Simulation summary

When RbLiPtF6 (P312) is calculated with HSE06, the calculated minimum direct energy gap is 5.173 eV.
We ran LDA on rhombohedral magnesium carbodiimide (R-3m) (+2% biaxial strain in the (0001) plane, other dimensions held) and found that its calculated minimum direct energy gap is 4.345 eV.
We ran HSE06 on orthorhombic ordered Zn0.5Hg0.5S (Pmn21) (-0.75% biaxial strain in the (001) plane) and found that its calculated minimum direct energy gap is 1.500 eV.
We ran HSE06 on AgSi2P3 (Imm2) and found that its calculated minimum direct energy gap is 0.381 eV.
When CsNaS2 (Imm2) is calculated with HSE06, the calculated minimum direct energy gap is 2.742 eV.
We ran HSE06 on monoclinic K2Li2PtO4 (potassium lithium platinum oxide) (C2/m) (-0.5% uniaxial strain along [001]) and found that its calculated minimum direct energy gap is 3.301 eV, its total energy per atom referenced to zero strain is 0.085 meV per atom and its uniaxial normal stress (compression negative) is -0.477 GPa.
When rhombohedral Li3MoS3F3 (R3) is calculated with DD-PBE0, the calculated minimum direct energy gap is 1.631 eV.
When SbF3 (Ama2) is calculated with evGW0@r2SCAN, the calculated minimum direct energy gap is 7.897 eV.
When monoclinic ordered In0.5Al0.5Te (Cm) is calculated with GW (G₀W₀@r2SCAN), the calculated minimum direct energy gap is 1.047 eV.
When hexagonal NaGeSb (P63mc) is calculated with HSEsol+SOC, the calculated minimum direct energy gap is 1.004 eV and the harmonic mean of the directional hole effective masses is 0.236 m_0.
When rhombohedral CaBi2ZrO6 (calcium bismuth zirconium oxide) (R3) (at 3 GPa) is calculated with r2SCAN, the calculated minimum direct energy gap is 3.679 eV.
When monoclinic ordered AuTe0.5S1.5 (Cc) is calculated with HSE06, the calculated minimum direct energy gap is 1.554 eV.
We ran revPBE0 on CaMg2Sb2 (P-3m1) and found that its calculated minimum direct energy gap is 2.724 eV.
We ran GW (G₀W₀@r2SCAN) on tetragonal LiH4WNS4 (I-4) and found that its calculated minimum direct energy gap is 3.789 eV.
When rhombohedral Al7P2As3Sb2 (R3m) (-1.5% biaxial strain in the (10-10) plane) is calculated with PBE0-1/3, the calculated minimum direct energy gap is 2.357 eV.
When monoclinic As4Se5 (P21/m) (at 3 GPa) is calculated with r2SCAN50, the calculated minimum direct energy gap is 3.930 eV.